DFT results

| crystal | symmetry | case | method | remark | result |
|---|---|---|---|---|---|
| rhombohedral GeCr2SiTe6 | R3, No. 146 | 2D slab, 2-layer-thick film | HSEsol | - | ionization energy 5.34 eV |
| Al5PAs4 | R3m | neutral As-on-Al antisite (site 2 of 5), 40-atom cell, from the pure elements | PET-OMat-S (machine-learned potential) | - | defect formation energy 2.12 eV |
| (100)-oriented orthorhombic ordered Ta0.5Nb0.5P surface | Imm2, No. 44 | 9.9 Å thin film | PET-OMat-S (machine-learned potential) | - | surface energy 2.57 J/m2 |
| WTiO4 | Imm2 | - | PBEsol | - | density of states within about 0.4 eV of the Fermi level 0.289 states/eV per atom |
| iron (Fe) | - | film, in (110) orientation,, roughly 8 angstroms thick | WC | - | density of states within about 0.2 eV of the Fermi level 1.214 states/eV per atom; spin polarisation near the Fermi level 8.76 %; largest spin moment on one atom 2.539 μB |
| (100)-oriented eta2-AlCu surface | - | 15.9 Å thin film | r2SCAN | doubtful: it includes the strain energy of another functional's geometry | surface energy 1.69 J/m2 |
| rhombohedral ordered InP0.5As0.5 | R3m, No. 160 | neutral arsenic vacancy, +3% equibiaxial strain in (0001) ∥ cubic {111}, supercell size: 28 atoms | PBEsol | - | theoretical widest gap near the Fermi level 0.353 eV; theoretical gap between filled and empty levels 0.000 eV |
| LiPt2S3 | R-3m | Co substituting for Pt (4-fold site), 12.5% Co | PBEsol | - | lattice constant a 6.973 Å; lattice constant c 15.73 Å; mean distance from the doped site to its 4 nearest neighbours 2.198 Å; change in volume per atom -1.132 % |